Simulation summary

At the r2SCAN+D3(BJ) level, a La(Ta) center (site 1 of 2) in monoclinic tantalum ditelluride (C2/m, #12) (1/9 substitution) shows a ΔE_sub of -0.99 eV.
At the GGA-PBEsol level, a Mn(Fe) center (next to 8 Fe) in cubic Fe-Ir compound Fe3Ir (Fm-3m, #225) (1/24 substitution) shows a ΔE_sub of 0.29 eV.
According to r2SCAN+rVV10, Mo substituting for Al in Ti3AlC (R-3m) (1 in 7) (remark: doubtful: it includes the strain energy of another functional's geometry) has a ΔE_sub of 1.58 eV.
At the r2SCAN+rVV10 level, a Cr(Al) center in L21 TaCo2Al (1/8 substitution) shows a ΔE_sub of 1.54 eV.